Simulation summary

Crystal; Space group; Case; Functional; Density of states within about 0.2 eV of the Fermi level [states/eV per atom]
(1 0 1)-oriented tetragonal Ti3Ru2Pt surface; P4/mmm; 5.9 Å thin film; HSE06; 0.360